crystal & theory & maximum Mo–P bond distance in the adsorbate [Å] & maximum F–P bond distance in the adsorbate [Å] \\
\hline
Mo(PF₃)₆(ads) on hex. MoSi₂(101̄1) (Si-term.) & rev-vdW-DF2 & 2.38 & 1.58 \\